Simulation summary

| Compound | Symmetry | Theory | σ_abs/V for a small spherical nanoparticle in water at λ = 400–700 nm [μm²/μm³] | σ_abs/V for a small spherical nanoparticle in water at λ = 700–1350 nm [μm²/μm³] |
|---|---|---|---|---|
| Y3GeTe2 | Immm | r2SCAN+rVV10 | 13 | 9.5 |
| rhombohedral Ag2Al3 | R-3m, #166 | r2SCAN meta-GGA | 8.7 | 1.9 |
| tetragonal Zr4CuAu | P4/mmm, #123 | r2SCAN meta-GGA | 13 | 4.5 |
| monoclinic Sr5Cu2Zn5 | C2/m, #12 | r2SCAN meta-GGA | 37 | 4.9 |
| rhombohedral La2RhAg | R3m, #160 | r2SCAN meta-GGA | 17 | 6.4 |
| monoclinic Y3Pd2Cu4 | C2/m, #12 | r2SCAN meta-GGA | 22 | 4.7 |
| Mg6Pt5Ga | Immm | r2SCAN meta-GGA | 21 | 3.8 |
| monoclinic Cu2Ag3 | C2/m, #12 | r2SCAN meta-GGA | 34 | 0.78 |
| Ta4InSiC2 | P-6m2 | r2SCAN meta-GGA | 13 | 4.9 |
| monoclinic Sr2PtAg3 | Cm, #8 | r2SCAN meta-GGA | 24 | 8.2 |
| orthorhombic Mg6Pd2Sn | Immm, #71 | r2SCAN meta-GGA | 16 | 3.1 |
| tetragonal Ti4CoNi | P4/mmm, #123 | r2SCAN meta-GGA | 13 | 4.3 |